Calculated properties

Task: estimate the EAM (force field) result for CoAlNi2 (space group R3m) (remark: doubtful: it relaxed to a cell whose proportions differ from the given one's by over 8%).
Answer: shear modulus (Hill average) 45.41 GPa, Young's modulus (Hill average) 120.7 GPa, elastic constant C11 198.2 GPa, elastic constant C12 88.52 GPa, elastic constant C13 68.99 GPa and elastic constant C33 205.9 GPa

Task: estimate the r²SCAN result for Zn2Cd2SSeTe2 (space group Pmm2).
Answer: volume 27.8 Å³ per atom

Task: estimate the PBE result for Zr3GeO8 (space group I-42m).
Answer: computed smallest direct gap 4.173 eV

Task: estimate the HSE06@PBE result for Zr₂HfSiO₈ (space group I4̄).
Answer: computed smallest direct gap 6.210 eV